Calculated properties

Crystal, Space group, System, Functional, Result
CaAlSiH, P3m1, -, r2SCAN+rVV10, volume 17 Å3/atom
PdAuGa4, "R-3m, #166", -, r2SCAN, compression modulus 92 GPa
Li2CrF4, "C2/m, #12", transition: Néel, "r2SCAN linear response, mean field", mean-field T_N from linear-response exchange constants 765 K
Li3NiCo2O6, "C2/m, #12", -, r2SCAN+U, volumetric mass density 5.02 g/cm³; formation energy ΔEcp relative to the most competing phases 7 meV atom⁻¹
LuPdCd, "P-62m, #189", -, r2SCAN, ΔEf -0.7 eV per atom
CeMn2Ge2N, "P4/mmm, #123", -, r2SCAN, ΔEf -0.7 eV per atom
Na3Cu2Fe2O8, Pm, -, r2SCAN+U, calculated band-gap energy 0.0 eV
perovskite KNiF3, -, -, PBE, volume 13 Å3/atom